Simulation summary

PBE+D3(BJ) gives the (11-20) surface of CdZn2SSe2 (P3m1) (10.1 Å film) (remark: doubtful: it includes the strain energy of another functional's geometry) a surface energy of 0.56 J/m².
r²SCAN gives the (001) facet of rock salt HfN (thickness t = 9.0 Å) a surface energy of 1.73 J/m².
LDA predicts that the (11-20) facet of MoN2Ti (P-6m2) (thickness t = 7.2 Å) (remark: doubtful: it includes the strain energy of another functional's geometry) has a surface energy of 3.23 J/m².
optB86b-vdW gives the (100) facet of alpha-N3Na (thickness t = 11.8 Å) (remark: doubtful: it includes the strain energy of another functional's geometry) a surface energy of 0.28 J/m².
PET-OMat-S (machine-learned potential) gives the (010) facet of C4Hf2MoTi (C2/m) (thickness t = 7.9 Å) a surface energy of 2.95 J/m².
PET-MAD-S 1.6 (machine-learned potential) gives the (100) facet of KNi2Se2 (I4/mmm) (thickness t = 3.9 Å) a surface energy of 0.33 J/m².
GGA-PBEsol gives the (010) facet of S2Zr (P21/c) (thickness t = 9.5 Å) a surface energy of 1.06 J/m².
PET-OMAD-S+D3(BJ) (machine-learned potential) predicts that the (100) facet of MgO2Pb (P4/nmm) (thickness t = 6.4 Å) has a surface energy of 1.25 J/m².
vdW-DF-cx gives the (010) facet of CGe2Si2Sn (Imm2) (thickness t = 5.8 Å) (remark: doubtful: it includes the strain energy of another functional's geometry) a surface energy of 1.12 J/m².
PET-OMat-S (machine-learned potential) gives the (001) facet of B4Co2Mo (Immm) (thickness t = 18.6 Å) a surface energy of 2.28 J/m².
r2SCAN+D4 predicts that the (11-20) surface of wurtzite MgO (P63mc) (6.6 Å film) has a surface energy of 1.62 J/m². Experimentally, MgO (Fm-3m) has a surface energy of 1.2 J/m² (experimental).
GGA-PBEsol gives the (11-20) facet of ordered ZnS0.25Se0.25Te0.5 (P3m1) (thickness t = 4.1 Å) a surface energy of 0.25 J/m².